DFT results

r²SCAN+rVV10 predicts that monolayer HfS3 stacked on monolayer SnSe2 has a binding energy per unit area of 14.8 meV/Å^2, an interfacial distance of 3.38 Å and an interface dipole of -0.0814 eV.

r²SCAN+rVV10 predicts that P4/mmm MnAl(101) on P63/mmc Ru(0001) has a work of separation W_sep of 5.03 J/m2, a smallest cross-interface atomic separation of 2.64 Å and a work function difference (MnAl minus Ru) of -0.537 eV.

r²SCAN+rVV10 gives Pm-3m Ni3Ge(111) on R-3m Bi2Se3(0001) a smallest cross-interface atomic separation of 2.39 Å and an interface dipole of 0.335 eV.

HSE06 gives ordered Mg0.2Zn0.8Se (I-4) a smallest vertical energy difference, up to 5 eV, between the electron band and the next band near the conduction band edge in HSE06 of 2.89 eV.

r²SCAN predicts that a solid solution of iridium in aluminum at a temperature of 600 K has an intergranular segregation free energy of -0.638 eV, a minimum segregation energy of -0.826 eV and a solute-induced volume change ΔV per solute atom of -7.57 Å3.

r²SCAN with hybrid band edges predicts that an a-Al0.9Ge0.1O1.55/GaN stack (remark: a learned potential made the glass) has a ΔEv (GaN relative to Al0.9Ge0.1O1.55) of 1.23 eV.

r²SCAN+rVV10 gives the HgCdTe2 (100) [P-4m2] [zincblende (110)]/Ba2ZnN2 (110) [I4/mmm] interface, coincidence cell 3 a work of separation W_sep of 0.668 J/m2, a smallest cross-interface atomic separation of 2.27 Å and an interface dipole of 1.88 eV.

r²SCAN+rVV10 with HSE06 band edges predicts that monolayer MoSSe stacked on monolayer InSe (remark: this method failed a lab check: barrier for holes) has a ΔEv (InSe relative to MoSSe) of -0.857 eV.